{"formula": "melt-quenched amorphous InGaZnO₄ (quench rate 270 K/ps)", "case": "Ga atom (bonded to 5 O; to 4 O without the defect; 3.24 Å from the defect) at interstitial H (charge -1; as a hydroxyl; nearest metals Zn at 2.3 Å, In at 2.5 Å, In at 2.6 Å, In at 2.7 Å and In at 2.9 Å)", "xc": "r2SCAN meta-GGA", "remark": "such values missed their lab check; a learned potential made the glass; metals trap two of the electrons, and in HSE06 such forms are almost never as stable as charge +1", "NQCC C_Q for Ga-71 [MHz]": -22.9, "electric field gradient asymmetry parameter": 0.23}
{"formula": "Ga₂O₃ in the amorphous state", "case": "Ga atom (bonded to 5 O at 1.87 to 2.01 Å) (the higher in coupling of 2 such), pristine, quenched model 2", "xc": "r2SCAN with semicore states", "remark": "such values missed their lab check; a learned potential made the glass", "NQCC C_Q for Ga-71 [MHz]": 24.8}
{"formula": "amorphous In-Ga-Zn oxide (In:Ga:Zn = 3:1:2)", "case": "Ga atom (bonded to 4 O; 3.54 Å from the defect) at an O vacancy (charge +2; the missing O was bonded to 2 In and 1 Ga; nearest metals In at 2.3 Å, In at 2.4 Å, Ga at 2.6 Å, Zn at 3.4 Å and Ga at 3.5 Å)", "xc": "LAK on r2SCAN geometries", "remark": "such values missed their lab check; a learned potential made the glass", "NQCC C_Q for Ga-71 [MHz]": 10.5}
{"formula": "amorphous In-Ga-Zn oxide (In:Ga:Zn = 1:3:2)", "case": "Ga atom (bonded to 4 O; 3.86 Å from the defect) at interstitial H (charge -1; as a hydroxyl; nearest metals Ga at 2.3 Å, Zn at 2.5 Å, Ga at 2.8 Å, Zn at 2.8 Å and Ga at 2.9 Å)", "xc": "LAK on r2SCAN geometries", "remark": "such values missed their lab check; a learned potential made the glass; metals trap two of the electrons, and in HSE06 such forms are almost never as stable as charge +1", "NQCC C_Q for Ga-71 [MHz]": 15.5}
{"formula": "amorphous Ga-Zn oxide (Ga:Zn = 1:2)", "case": "Ga atom (bonded to 5 O at 1.81 to 2.15 Å), defect-free, quenched sample 2", "xc": "r2SCAN meta-GGA", "remark": "such values missed their lab check; a learned potential made the glass; the sign means little, as η is near 1", "NQCC C_Q for Ga-71 [MHz]": 27.8, "electric field gradient asymmetry parameter": 0.98}
{"formula": "amorphous In-Ga-Zn oxide (In:Ga:Zn = 2:2:1)", "case": "Ga atom (bonded to 4 O at 1.82 to 1.87 Å) (the higher in coupling of 2 such), defect-free, quenched sample 8", "xc": "r2SCAN with semicore states", "remark": "such values missed their lab check; a learned potential made the glass", "NQCC C_Q for Ga-71 [MHz]": 21.0}
{"formula": "amorphous In-Ga-Zn oxide (In:Ga:Zn = 4:2:3)", "case": "Ga atom (with a share of the trapped electrons; neighbours O at 1.84, 1.90 and 2.01 Å; nearest metal Zn at 2.54 Å; 1.53 Å from the defect) at an O vacancy (charge 0; the missing O was bonded to 1 In, 1 Ga and 1 Zn; nearest metals Ga at 1.5 Å, Zn at 1.6 Å, In at 2.1 Å, In at 3.2 Å and In at 3.4 Å)", "xc": "LAK on r2SCAN geometries", "remark": "such values missed their lab check; a learned potential made the glass", "NQCC C_Q for Ga-71 [MHz]": -26.9, "electric field gradient asymmetry parameter": 0.74}
{"formula": "amorphous In-Ga oxide (In:Ga = 1:2)", "case": "Ga atom (bonded to 4 O; 3.74 Å from the defect) at an O vacancy (charge +2; the missing O was bonded to 4 In; nearest metals In at 2.0 Å, In at 2.2 Å, In at 2.5 Å, Ga at 3.2 Å and In at 3.5 Å)", "xc": "r2SCAN meta-GGA", "remark": "such values missed their lab check; a learned potential made the glass; includes a lasting rearrangement of the glass", "NQCC C_Q for Ga-71 [MHz]": 17.0, "electric field gradient asymmetry parameter": 0.81}
{"formula": "In-Ga-Zn oxide (amorphous, 1:2:1 metal atomic ratio)", "case": "Ga atom (with a share of the trapped electrons; neighbours O at 1.84, 1.92 and 1.94 Å; nearest metal Ga at 2.47 Å; 1.61 Å from the defect) at an O vacancy (charge 0; the missing O was bonded to 3 Ga; nearest metals Ga at 1.6 Å, Ga at 1.6 Å, Ga at 2.4 Å, Ga at 3.2 Å and Zn at 3.4 Å)", "xc": "r2SCAN meta-GGA", "remark": "such values missed their lab check; a learned potential made the glass; the sign means little, as η is near 1", "NQCC C_Q for Ga-71 [MHz]": -18.5, "electric field gradient asymmetry parameter": 0.90}
{"formula": "In-Ga-Zn oxide (amorphous, 1:4:1 metal atomic ratio)", "case": "Ga atom (bonded to 4 O and 1 H; to 5 O without the defect; 1.97 Å from the defect) at an O vacancy holding one H (charge +1; as H on metal; the missing O was bonded to 3 Ga; nearest metals Ga at 1.8 Å, Ga at 2.0 Å, Ga at 2.2 Å, Ga at 3.1 Å and Zn at 3.1 Å)", "xc": "HSE06 on r2SCAN geometries", "remark": "such values missed their lab check; a learned potential made the glass", "NQCC C_Q for Ga-71 [MHz]": 20.5}
{"formula": "amorphous In-Ga-O with In:Ga = 1:5", "case": "Ga atom (bonded to 5 O; to 4 O without the defect; 2.63 Å from the defect) at interstitial H (charge -1; as a hydroxyl; nearest metals Ga at 2.6 Å, Ga at 2.6 Å, In at 2.8 Å, Ga at 3.1 Å and Ga at 3.1 Å)", "xc": "LAK on r2SCAN geometries", "remark": "such values missed their lab check; a learned potential made the glass; metals trap two of the electrons, and in HSE06 such forms are almost never as stable as charge +1", "NQCC C_Q for Ga-71 [MHz]": -19.3}
{"formula": "In-Ga-Zn oxide (amorphous, 3:2:1 metal atomic ratio)", "case": "Ga atom (bonded to 4 O at 1.81 to 1.94 Å), pristine, quenched model 2", "xc": "r2SCAN meta-GGA", "remark": "such values missed their lab check; a learned potential made the glass", "NQCC C_Q for Ga-71 [MHz]": 26.6, "electric field gradient asymmetry parameter": 0.53}
{"formula": "amorphous In-Ga-O with In:Ga = 1:1", "case": "Ga atom (neighbours O at 1.87, 1.87 and 1.89 Å; H at 1.56 Å; nearest metal Ga at 3.18 Å; 1.56 Å from the defect) at interstitial H (charge -1; as H on metal; nearest metals Ga at 1.6 Å, Ga at 2.5 Å, Ga at 2.5 Å, In at 2.9 Å and Ga at 3.2 Å)", "xc": "LAK on r2SCAN geometries", "remark": "such values missed their lab check; a learned potential made the glass; usually not the lowest form at this charge", "NQCC C_Q for Ga-71 [MHz]": -19.8, "electric field gradient asymmetry parameter": 0.31}
{"formula": "In-Ga-Zn oxide (amorphous, 2:1:1 metal atomic ratio)", "case": "Ga atom (bonded to 5 O; 3.73 Å from the defect) at interstitial H (charge -1; as H on metal; nearest metals Zn at 1.6 Å, In at 2.0 Å, In at 2.4 Å, Zn at 2.8 Å and Ga at 3.7 Å)", "xc": "LAK on r2SCAN geometries", "remark": "such values missed their lab check; a learned potential made the glass; usually not the lowest form at this charge; includes a lasting rearrangement of the glass", "NQCC C_Q for Ga-71 [MHz]": 11.0}